When NbVI6 in P-31m, No. 162 is calculated with PBEsol+DMFT, the long-time d-shell moment in the paramagnet (maximum over sites) is 2.855 μ_B and the maximum equal-time d-shell moment is 3.051 μ_B.
When NbIrSi in Imma, No. 74 is calculated with PBEsol+DMFT, the long-time d-shell moment in the paramagnet (maximum over sites) is 0.105 μ_B, the maximum equal-time d-shell moment is 1.732 μ_B and the quasiparticle mass enhancement factor m*/mb is 1.085.
We ran PBEsol+DMFT on La3Rh2CdGa2 in Amm2, No. 38 and found that its long-time d-shell moment in the paramagnet (maximum over sites) is 0.044 μ_B, its maximum equal-time d-shell moment is 1.177 μ_B and its quasiparticle mass enhancement factor m*/mb is 1.029.
When FePtPdCu in F-43m, No. 216 is calculated with PBEsol+DMFT, the long-time d-shell moment in the paramagnet (maximum over sites) is 2.963 μ_B and the maximum equal-time d-shell moment is 3.082 μ_B.
When PdRu6Sn4 in P3m1, No. 156 (P = 9 GPa) is calculated with PBEsol+DMFT, the long-time d-shell moment in the paramagnet (maximum over sites) is 0.609 μ_B, the maximum equal-time d-shell moment is 1.662 μ_B and the quasiparticle mass enhancement factor m*/mb is 1.424.
We ran PBEsol+DMFT on Ta3Pd in Cmmm (at 4 GPa) and found that its long-time d-shell moment in the paramagnet (maximum over sites) is 0.019 μ_B, its maximum equal-time d-shell moment is 0.798 μ_B and its quasiparticle mass enhancement factor m*/mb is 1.004.
When Ta4CrC4 in I4/m is calculated with PBEsol+DMFT, the long-time d-shell moment in the paramagnet (maximum over sites) is 0.618 μ_B, the maximum equal-time d-shell moment is 2.088 μ_B and the quasiparticle mass enhancement factor m*/mb is 1.396.
When Hf2Nb2B3 in C2/m, No. 12 (biaxially strained by -1% in the (001) plane) is calculated with PBEsol+DMFT, the long-time d-shell moment in the paramagnet (maximum over sites) is 0.051 μ_B, the maximum equal-time d-shell moment is 1.673 μ_B and the quasiparticle mass enhancement factor m*/mb is 1.046.